First-principles data

Zr₂Ag deposited on β-Ga₂O₃ (001) / r2SCAN with HSE06 band edges (remark: this method failed its lab check) / n-type Schottky barrier: -0.01 eV / p-type Schottky barrier: 4.19 eV
CoSi deposited on AlGaAs₂ (001) / r2SCAN with HSE06 band edges (remark: this method failed a lab check: a barrier's change between two contacts on one III–V crystal; this method failed a lab check: a barrier's change between two nitrides or other such compounds on Si or Ge) / n-type Schottky barrier: 0.88 eV / p-type Schottky barrier: 0.86 eV